{"compound": "Sn2As5", "space_group": "P-1", "method": "r2SCAN meta-GGA", "formation energy [eV/atom]": 0.00}
{"compound": "WIrPt", "space_group": "Imm2", "method": "r2SCAN meta-GGA", "formation energy [eV/atom]": -0.29}
{"compound": "CsPdH3", "space_group": "Immm", "method": "r²SCAN+rVV10", "formation energy [eV/atom]": -0.21}
{"compound": "Li3TaTe4", "space_group": "P-43m", "method": "r²SCAN+rVV10", "formation energy [eV/atom]": -0.74}
{"compound": "Re8RuOs", "space_group": "Amm2", "method": "r2SCAN meta-GGA", "formation energy [eV/atom]": -0.04}
{"compound": "Cu3Ge15O26", "space_group": "P1", "method": "r2SCAN meta-GGA", "formation energy [eV/atom]": -1.51}
{"compound": "TlHfO(AsO4)", "space_group": "Pna21", "method": "r2SCAN meta-GGA", "formation energy [eV/atom]": -2.24}
{"compound": "HfTaAu", "space_group": "P4/nmm", "method": "r2SCAN meta-GGA", "formation energy [eV/atom]": -0.36}
{"compound": "La3Mg2P2Se2", "space_group": "R-3m", "method": "r²SCAN+rVV10", "formation energy [eV/atom]": -1.65}
{"compound": "MoIr2", "space_group": "Pmmn", "method": "r2SCAN meta-GGA", "formation energy [eV/atom]": -0.24}
{"compound": "Ta4CoSi", "space_group": "P4/mbm", "method": "r2SCAN meta-GGA", "formation energy [eV/atom]": -0.42}
{"compound": "LaRh2PtB2", "space_group": "Cmmm", "method": "r2SCAN meta-GGA", "formation energy [eV/atom]": -0.72}